First-principles data

[PBEsol (partly with r2SCAN force constants) + T-matrix and Boltzmann transport] wurtzite BeO (P63mc), B on Be's site, charge -1, B relaxed off the site, no free-carrier scattering, 1e20 defects/cm³, averaged over directions (remark: the same calculation in r2SCAN missed its lab check on dopants that give free carriers): lattice thermal conductivity at 300 K (with only the defect's mass change) = 368 W/(m K)
[transition-state theory on rev-vdW-DF2//r2SCAN+rVV10] bare Cu(111) slab, reaction [C2H3O2]* + Hf(MeCp)2Me(OMe) → Me* + [C2H3O2]Hf(MeCp)2(OMe)* (Hf(MeCp)2Me(OMe) = methoxo(methyl)bis(methylcyclopentadienyl)hafnium) at a full inhibitor layer of acetic acid (bound by AcOH → C2H3O2* + ½ H2; 6.7 per nm²), less one molecule per cell,, lateral cell area 1.48 nm², under 10 Pa of gas (remark: not checked against measurements; an unconfirmed saddle; with estimated vibrations): Arrhenius activation energy of the reaction from the adsorbed state (250 °C) = 1.36 eV, log10 of the rate constant of the reaction from the adsorbed state in s⁻¹ (250 °C) = -1.6, log10 of the reverse rate constant in s⁻¹ (250 °C) = -4.3, log10 of the reaction probability per collision (250 °C) = -15.8
[rev-vdW-DF2//r2SCAN+rVV10] Ge(111) surface with each topmost Ge atom bonded to one Cl atom, etch step (*Ge)3GeCl + NH3(g) → (*Ge)3Ge(NH2) + HCl(g) (NH3 replacing Cl), 1.25 nm² supercell (remark: r2SCAN+rVV10 missed its lab check on barriers; other bonds change too): activation barrier (from the adsorbed state) = 0.65 eV, transition-state energy (relative to the separated reactants) = 0.54 eV, reverse barrier (from an intermediate) = 0.56 eV, overall barrier (largest rise from any state to a later one, desorption included) = 0.87 eV
[r2SCAN+rVV10] IrAl(001)/PbTiO3(001)/IrAl(001) capacitor (P4mm film, Ir-terminated electrodes) under short-circuit boundary conditions, 17 cation planes thick, ending in TiO2, CsCl-type IrAl strained to fit the film, abrupt single-domain model, at the interface that the polarization points toward (remark: not checked against measurements; the electrode is strained by up to 8.3%): distance from the film's outermost cations to the electrode's first plane = 1.89 Å, buckling of the electrode's first plane = 0.00 Å, Bader charge of the nearer half of the electrode = -1.05 e/nm², mean Bader charge of the film's outermost O = -1.18 e, greatest height of the film's O beyond its outermost cations = -0.31 Å
[DFT (r2SCAN)] indium gallium oxide (amorphous, 3 In per 1 Ga), O atom (bonded to 1 In and 2 Ga at 1.83 to 2.14 Å), defect-free, melt-quenched sample 4 (remark: such values missed their lab check; a learned potential made the glass): quadrupole coupling C_Q of ¹⁷O = 5.13 MHz, field-gradient asymmetry η = 0.77
[DLPNO-CCSD(T)/CBS//B3LYP-D4 plus ωB97M-V/SMD solvation with no outer waters and a literature proton hydration energy] aqueous acid–base equilibrium [Si(C6H5O2)(OH)3] ⇌ H⁺ + [Si(C6H4O2)(OH)3]⁻, ligand, in any protonation state: catecholate (remark: the same calculation in ωB97M-V/SMD missed its lab check; the method's mean absolute error on like measurements is 4.4 log units): pKa at 25 °C = 5.0
[DFT (r2SCAN)] O-doped (11-24)[1-100] symmetric tilt grain boundary in hcp Ru, solute coverage 1.55 atoms/nm² (remark: this method missed its lab check): segregation energy from its most stable site in bulk Ru (negative if bound) (most stable site) = -1.96 eV
[RPBE//rev-vdW-DF2] an adlayer of atomic N on Al-terminated γ-TiAl(110), 1.37 nm² cell (remark: not checked against measurements; the surface itself rearranges; lies above a mixture of thinner and denser layers in rev-vdW-DF2; may be far too high, as forms that rebuild the surface were set aside): mean formation energy per adsorbate (11.0 per nm², against N2(g)) = -1.12 eV, mean formation energy per adsorbate (11.7 per nm², against N2(g)) = -1.15 eV, mean formation energy per adsorbate (13.9 per nm², against N2(g)) = -1.15 eV
[B3LYP-D4/C-PCM] the fourth transition state in the aqueous cleavage of the Si-O bond of Si(OH)3-OGa(OH)2(H2O) (a cluster model of a silicate of Ga) by water (helped by H3PO4), 3 further explicit waters, etchant at 1 mol/L, associative path; at this point: Si-O breaks: Si-O distance (bond to the leaving group) = 2.300 Å, magnitude of the imaginary frequency = 151 cm-1
[ωB97M-V//ωB97X-D3(BJ)] gas-phase dissociation IrCp(C4H6)⁺ → Ir(C4H6)⁺ + Cp, ligand: butadiene (remark: not checked against measurements): dissociation energy at 0 K = 4.92 eV
[hybrid DFT (HSE06)] substrate-free 1L 2H-WS2 containing an intralayer Fe interstitial (remark: the same atoms are lower as another defect; a hybrid suits the metal reservoir poorly; not checked against measurements): formation energy when neutral (from bcc Fe) = 6.64 eV
[a collision-limit estimate on r2SCAN-D4//PBE0-D3(BJ)] gas-phase reaction Li(MeCp) → Li + MeCp (remark: not checked against measurements): log10 of an upper bound on the high-pressure rate constant in s⁻¹ (200 °C) = -18.3, log10 of an upper bound on the high-pressure rate constant in s⁻¹ (300 °C) = -12.1, log10 of an upper bound on the high-pressure rate constant in s⁻¹ (400 °C) = -7.7
[DFT (r2SCAN)] a-InGaZnO (In:Ga:Zn = 2:3:1), O atom (bonded to 1 In, 2 Ga and 1 Zn; 3.96 Å from the defect) at an O vacancy holding two H (charge +2; as one H on metal and a hydroxyl; the missing O was bonded to 2 In, 1 Ga and 1 Zn; nearest metals Ga at 1.8 Å, In at 2.2 Å, Zn at 2.5 Å, In at 2.5 Å and In at 3.6 Å) (remark: not checked against measurements; a learned potential made the glass; without the cell's charged background, about 0.2 eV higher per unit of positive charge; with the core hole its sign may differ): initial-state O 1s binding-energy shift (relative to its element's mean in the defect-free film) = 0.23 eV, initial-state O 1s binding-energy shift (relative to the same atom without the defect) = 0.18 eV
[rev-vdW-DF2//r2SCAN+rVV10] bare TiN(100), reaction Ru(tmm)(CO)3 → Ru(tmm)(CO)2* + CO* (Ru(tmm)(CO)3 = tricarbonyl(trimethylenemethane)ruthenium) at a full inhibitor layer of HCOOH (bound by HCOOH → CHO2* + ½ H2; 5.6 per nm²), 1.78 nm² cell (remark: not checked against measurements; a product has no bond to the surface, and might desorb): reaction energy (from the separated reactants to the adsorbed products) = 1.33 eV
[DD-PBE0 on HSE06 geometries] zinc-blende GaAs (F-43m), vacancy of Ga next to interstitial H, charge -1, spin 1/2, about Cs symmetry, nucleus: As with 4 Ga at 2.45 to 2.49 Å, 4.16 Å from the atom with the most spin, mean of 2 alike (remark: probably depends on the cell's size; the isotropic part lacks core polarization): isotropic ⁷⁵As hyperfine coupling a = 11.6 MHz, axial ⁷⁵As hyperfine coupling b (A∥ = a + 2b) = 15.8 MHz
[LAK on r2SCAN geometries] a-InGaZnO (In:Ga:Zn = 1:1:2), Zn atom (bonded to 4 O; 3.29 Å from the defect) at an O vacancy holding two H (charge 0; as two H on metals; the missing O was bonded to 2 In and 2 Zn; nearest metals Zn at 2.1 Å, Zn at 2.2 Å, In at 2.2 Å, In at 2.5 Å and Zn at 3.5 Å) (remark: such values missed their lab check; a learned potential made the glass; the sign means little, as η is near 1): quadrupole coupling C_Q of ⁶⁷Zn = -31.5 MHz
[r2SCAN+rVV10] restructured clean m-HfO2(001) after substituting 2 F for each of 5.7 O atoms per nm², surface unit cell of 1.05 nm²: shift of the vacuum level from the unmodified surface (against the potential deep in the slab) = 0.69 eV
[r2SCAN-D4//ωB97X-D3(BJ)] gas-phase dissociative electron attachment e⁻ + MoCpCl(CO)3 → MoCp(CO)3⁻ + Cl (remark: not checked against measurements): thermochemical threshold energy at 0 K = 0.49 eV
[LAK on r2SCAN geometries] Lu-substituted β-Ga2O3 (C2/m, Lu on Ga sites, Lu/(Lu+Ga) = 8.33 at.%, 3.2×10²¹ cm⁻³), dopants: neutral and periodic, site neighbors: 6 O, lattice: undoped r2SCAN, SOC: off (remark: not checked against measurements): shift of the valence band edge on doping (aligned at the host's cores) = -0.056 eV, spectral weight kept by the valence band edge = 94 %, share of the valence band edge on Lu = 0.4 %, shift of the conduction band edge on doping (aligned at the host's cores) = 0.249 eV, spectral weight kept by the conduction band edge = 93 %, share of the conduction band edge on Lu = 2.4 %
[PBEsol (partly with r2SCAN force constants) + T-matrix and Boltzmann transport] beta-silicon nitride (P6_3/m, No. 176), vanadium-for-Si substitution, q = -1, S = 2/2, n_def = 1×10²⁰ cm⁻³, without phonon–carrier scattering, orientational average (remark: the same calculation in r2SCAN missed its lab check on dopants that give free carriers; the defect's scattering is probably a little low; leaves out scattering by the defect's spin or reorientation; this method makes the pure crystal's conductivity far too high): lattice thermal conductivity at 300 K (with only the defect's force-constant change) = 79.0 W/(m K)
[B2GP-PLYP-D3(BJ)//ωB97X-D3(BJ)] O atom loss from gaseous NbO(OH)2 to form Nb(OH)2 (remark: not checked against measurements): bond dissociation energy at 0 K = 7.41 eV
[DD-PBE0] an O vacancy in amorphous In-Ga-Zn oxide (In:Ga:Zn = 2:1:1), mean over sites (remark: a learned potential made the glass; not checked against measurements): lowest single-hop barrier (charge +2, the vacancy moves) = 0.64 eV
[RPBE-D3//r2SCAN+rVV10] hexafluoroacetylacetone (enol) adsorbed on hydroxylated hexagonal La2O3(0001), with 10.0 OH per nm², molecular adsorption, coverage 0.83 nm⁻² (remark: not checked against measurements; one of several forms of this termination; the surface is metastable, as it has a lower form; a bond of the surface opens): adsorption energy (negative if bound) = -1.41 eV
[RPBE//rev-vdW-DF2] cleavage of chlorine from surface-bound NbCl4, with NbCl3 and Cl both staying adsorbed, on NbSi2(10-12) terminated by silicon (remark: the saddle is mainly another motion than the bond's breaking): activation barrier from the adsorbed reactant = 0.05 eV